HSE12 gives Sc$_3$VO$_4$Cl$_4$ in Fmm2, #42 (remark: doubtful) a harmonic mean of the directional hole effective masses of 4.109 m_0. rSCAN gives rhombohedral CsZn₂BO₃Cl₂ in R32 (-1.5% biaxial strain parallel to (0001)) a computed bandgap of 4.2 eV. r²SCAN predicts that SnGe$_2$SiS$_8$ in P$\bar{4}$, #81 (keeping the SnGe$_2$SiSe$_8$ lattice) (remark: without LO-TO splitting) has a highest-frequency Γ mode without LO–TO splitting of 498 1/cm. PET-OMat-S (machine-learned potential) predicts that the Ta-Ti-Mn compound TaTiMn$_4$ in F$\bar{4}$3m, #216 (remark: without LO-TO splitting) has a highest-frequency Γ mode without LO–TO splitting of 344 1/cm. HSE gives Al6P3AsSb2 in P3m1 (+1% uniaxial strain along [0001]) a computed minimum vertical band gap of 0.829 eV. SCAN predicts that Nb2VWAl2 in C2/m has a density of states N(E) averaged over approximately E$_F$ ± 0.4 eV of 0.729 states/eV per atom. MACE-MPA-0 (machine-learned potential) gives tin telluride (Sn$_4$Te$_5$) in I4/m, #87 (remark: without LO-TO splitting) a highest-frequency Γ mode without LO–TO splitting of 108 1/cm. rSCAN predicts that HgZn3TeSe3 in Pm (remark: doubtful: it includes the strain energy of another functional's geometry) has an enthalpy of formation of -0.6 eV atom⁻¹. GGA-PBEsol predicts that Li$_6$OTe$_2$ in P$\bar{3}$m1, #164 has a low-frequency dielectric constant of 16. r²SCAN gives CsKRb$_2$Li$_4$Te$_4$ in I4mm, #107 ((001) in-plane biaxial strain of -0.75%) a lowest zone-centre optic mode frequency (negative when imaginary) of 53.17 1/cm, an average high-frequency dielectric constant of 4.157, an isotropically averaged refractive index n(λ → ∞) of 2.039 and a double refraction (n$_e$ − n$_o$) of -0.069. GGA-PBEsol predicts that the Zr-Co-Bi compound ZrCoBi in F$\bar{4}$3m, #216 (under uniaxial strain of +1% in the [110] direction) (remark: without LO-TO splitting) has a highest-frequency Γ mode without LO–TO splitting of 223 1/cm. vdW-DF-C09 predicts that Lu$_4$Ir$_2$AgAuC$_2$ in I4/mmm, #139 (+3.38% shear deformation between [100] and [001]) has a density of states N(E) averaged over approximately E$_F$ ± 0.2 eV of 0.276 states/eV per atom. GGA-PBEsol gives magnesium cadmium zinc selenide (Mg$_2$CdZnSe$_4$) in R3m, #160 an enthalpy of formation of -0.9 eV atom⁻¹. When unstrained ZnS (2H, P63mc) is measured, the band gap is 3.91 eV (2 K, gap at Gamma). LDA gives wurtzite ZnS in P6$_3$mc, #186 (+2.25% shear deformation between [1$\bar{1}$00] and [0001]) a computed minimum vertical band gap of 2.103 eV. MACE-MPA-0+D3(BJ) (machine-learned potential) predicts that AgInSTe in I2$_1$2$_1$2$_1$, #24 has a volume per atom of 29 Å^3/atom. r²SCAN gives Cu$_2$Lu$_2$STe$_3$ in C2, #5 a lowest zone-centre optic mode frequency (negative when imaginary) of 47.66 1/cm. GGA-PBEsol gives the Mo-Ni-Cu compound MoNiCu$_2$ in P4mm, #99 a bulk modulus K of 208 GPa. PET-OMat-S (machine-learned potential) gives the Zn-Ag compound Zn$_5$Ag in P4/mmm, #123 (remark: without LO-TO splitting) a highest-frequency Γ mode without LO–TO splitting of 161 1/cm. SG4 gives Zn$_3$CdSb$_4$P$_4$ in P1, #1 a volume per atom of 23 Å^3/atom. PET-OMAD-S (machine-learned potential) predicts that potassium thallium indium bromide (K$_2$Tl$_3$InBr$_6$) in C2, #5 ((001) in-plane biaxial strain of +0.5%) has a volume per atom of 35 Å^3/atom. MACE-MPA-0 (machine-learned potential) predicts that ZrTaNb2N4 in P3m1 has a bulk modulus K of 326 GPa. OFR2 gives Cu5AuIn2 in I4/mmm a density of states N(E) averaged over approximately E$_F$ ± 0.2 eV of 0.282 states/eV per atom. PBEsol+DMFT predicts that Pt2Mo-type VNi2 in Immm (-1.6% biaxial strain in the (010) plane) has a max. long-lived d moment (PM state) of 0.205 Bohr magnetons, a largest unscreened (instantaneous) d-shell local moment of 1.891 Bohr magnetons and a quasiparticle mass enhancement 1/Z of 1.388. r²SCAN gives yttrium aluminum silicide (Y$_2$AlSi$_2$) in Immm, #71 ((001) in-plane biaxial strain of -0.5%) (remark: without LO-TO splitting) a highest-frequency Γ mode without LO–TO splitting of 371 1/cm.